First-principles data

crystal; symmetry; case; method; frequency below which heat is carried (50%) [cm-1]; frequency below which heat is carried (90%) [cm-1]
BaGa2Te4; Cccm; at 600 K; r²SCAN+rVV10; 29; 83
YPaSe4; C2/m; at 600 K; r²SCAN+rVV10; 35; 94
CuAlSiSe4; I-4; at 600 K; DFT-r2SCAN; 35; 62
LiCa4B3N6; Im-3m; at 300 K; DFT-r2SCAN; 115; 229
Co2(SeO3)F2; Pnma; at 300 K; r²SCAN+U; 58; 169
AgSnF6; P-1; at 300 K; DFT-r2SCAN; 43; 199
LaZn2PN4; I-42m; at 600 K; DFT-r2SCAN; 66; 207
GaGeAsSe; P3m1; at 300 K; r²SCAN+rVV10; 54; 110
Sc2Te3; P21/m; at 600 K; r²SCAN+rVV10; 35; 86
zinc blende boron phosphide; -; at 300 K; DFT-r2SCAN; 184; 343
Ga2CrMoO6; C2/c; at 600 K; r²SCAN+U; 69; 167
SrMn(SO4)2; R-3; at 300 K; r²SCAN+U; 62; 175
InB5O8(OH)2; C2; at 300 K; DFT-r2SCAN; 99; 302
ytterbium oxychloride (YbOCl); R-3m; at 600 K; r²SCAN+rVV10; 64; 131
titanium(III) oxychloride (TiOCl); Pmmn; at 300 K; r²SCAN+U+rVV10; 91; 356
Si(SO4)2; C2/m; at 300 K; r²SCAN+rVV10; 132; 286